| crystal | symmetry | case | method | calculated band gap [eV] |
|---|---|---|---|---|
| Ba₂Pd₆CuP(112̄0) surface | R3̄m | 6.8 Å thick layer | HSEsol | 0.00 |
| MnCoSn₄ | I422 | - | PBEsol+DMFT | 0.00 |
| FeCo₃Ga₂(110) surface | P4/mmm | 6.0 Å thick layer | HSE12s | 0.00 |
| UHg₂(101̄0) surface | P6/mmm | 13.2 Å thick layer | HSE06 | 0.00 |
| Ru₂AgCuNi₂ | Pm | - | HSEsol | 0.00 |
| ordered Ba₀.₅Ca₀.₅Te₂(100) surface | P4/nbm | 3.4 Å thick layer | HSE06 | 1.55 |
| TiCu₂(101̄0) surface | P6/mmm | 14.5 Å thick layer | HSE06 | 0.00 |
| Ti₃MoIr(001) surface | Cmcm | 4.4 Å thick layer | r2SCAN | 0.00 |
| Zr₂TiIr₂In₃(010) surface | Amm2 | 19.3 Å thick layer | HSE06 | 0.00 |
| TaO | Pm-3m | (110) surface, 6.9 Å film | HISS | 0.00 |
| Ti₄AuZn(110) surface | P4/mmm | 6.4 Å thick layer | HSE06 | 0.00 |
| InAl₄As₄Sb(112̄0) surface | R3m | 4.1 Å thick layer | HISS | 2.68 |